crystal; space group; case; theory; remark; result; observed
B12Ho; Fm-3m, cubic; -; DFT (r2SCAN); 4f moments left out; net magnetic moment μ 0.00 μB/atom; -
AlHS; R3m, rhombohedral; -; HSE06+D3; -; E_form -0.62 eV per atom; -
CaN2Nb; R-3m, rhombohedral; -; linear response in PBEsol; -; λ 1.18; -
Hf6N7Nb; R-3, rhombohedral; -; DFT (r2SCAN); -; r2SCAN resistivity of a square wire of width 8 nm at room temperature 48.5 μΩ cm; -
SnSi; F-43m; carriers: both; a thermal average over PBEsol's bands (fitted to HSE06's, with spin-orbit coupling); -; "electron conductivity effective mass (HSE06) 0.209 m_0; HSE06 hole conductivity mass m*_cond 0.297 m_0"; -
Al2O6Sr3; P2_12_12, orthorhombic; -; hybrid DFT (HSE06); -; E_form -3.03 eV per atom; Al2O6Sr3 (Pa-3): formation enthalpy -3544.7 kJ/mol, or -3.3398 eV/atom (298 K)
Au3TaTe4; P-43m; temperature: 300, bands: hse06, carriers: holes, doping: 19; AMSET without the carriers' screening of phonons (r²SCAN's bands fitted to HSE06's, with spin-orbit coupling); -; "μh (AMSET, 300 K) 278 cm² V⁻¹ s⁻¹; AMSET-calculated p-type mobility at room temperature along the axis with the second-highest mobility 278 cm² V⁻¹ s⁻¹; relative contribution of polar optical phonons to hole scattering in the pure crystal at room temperature 94 %; intrinsic hole–polar-phonon scattering rate at room temperature 17.3 per ps; hole mobility at p = 10¹⁹ cm⁻³ and 300 K (AMSET) 168 cm² V⁻¹ s⁻¹; AMSET-predicted p-type electrical conductivity at a carrier density of 10¹⁹ cm⁻³ and T = 300 K 268 S/cm"; -
GeMgRh; P4/nmm, tetragonal; -; DFT (r2SCAN); -; "crystallographic density Dx 6.53 g/cm³; decomposition energy (negative if stable) 32 meV atom⁻¹; cohesive energy 4.25 eV per atom; electronic DOS g(EF) 0.40 per eV per atom"; -
AsGaSeSi; C2/m, monoclinic; -; hybrid DFT (HSE06); -; calculated Eg 1.81 eV; -
nitratine (NNaO3); R-3c, rhombohedral; -; DFT (r2SCAN); -; calculated Eg 3.63 eV; -
CHfN2Nb2; P-3m1, trigonal; -; DFT (r2SCAN); -; atomic volume 11.3 A^3/atom; -
AsLu4Se2Si; I-4m2, tetragonal; -; DFT-PBEsol; -; net magnetic moment μ 0.00 μB/atom; -
BiHf2LaO7; P3_121, trigonal; -; DFT (r2SCAN); -; "rigidity modulus 76 GPa; E-modulus 188 GPa"; -
MgZn3O4; Pmn21; -; DFT (r2SCAN); -; "energy separation to the next conduction band at the CBM 4.41 eV; smallest energy separation to the next band among states near the valence band maximum 0.00 eV; smallest principal effective mass of holes 2.19 m_0; effective hole mass mh* along the direction of largest mass 3.28 m_0; splitting between the spin-up and spin-down valence band maxima 0.00 eV; energy separation to the next band at the valence band maximum 0.01 eV"; -
KO12Sr3Ta4; Im-3, cubic; -; DFT (r2SCAN); -; E_form -3.11 eV per atom; -
VBO4; P2/c; -; r²SCAN+U, harmonic; -; r2SCAN+U vanadium phonon band center 430 cm-1; -
CeHf7O16; P1, triclinic; -; hybrid DFT (HSE06); -; calculated Eg 3.85 eV; -
Cs3KO4Sn; P2_1/c, monoclinic; temperature: 300; DFT (r2SCAN); -; c-axis κ_lat at room temperature from first-principles Boltzmann transport (r²SCAN) 0.62 W/m-K; -
Cd2I6Zn; Cm, monoclinic; -; Meep, on r²SCAN with the gap of HSE06; -; "extinction ratio of the wire-grid polariser at a wavelength of 193 nm 37.2 dB; transmission of the wire grid at 193 nm 23 %"; -
Bi2Sn2Te3; R-3m, rhombohedral; -; r²SCAN+rVV10; -; atomic volume 32.5 A^3/atom; -
TiTa4Fe6Sb5; P1; -; DFT (r2SCAN); -; "crystallographic density Dx 10.77 g/cm³; decomposition energy (negative if stable) 82 meV atom⁻¹; cohesive energy 4.96 eV per atom"; -
As3SeY4; I4/mmm, tetragonal; (100) slab; DFT (r2SCAN); -; work function 3.21 eV; -
Ba4Bi2O12TaY; P2/m, monoclinic; gap: G0W0; the Bethe-Salpeter equation (on r²SCAN's bands, from G0W0's gap); -; calculated excitation energy of the lowest bright exciton (using the G0W0 quasiparticle gap) 2.56 eV; -
InNaP2Sn; R3m, rhombohedral; -; r²SCAN+rVV10; -; calculated Eg 0.71 eV; -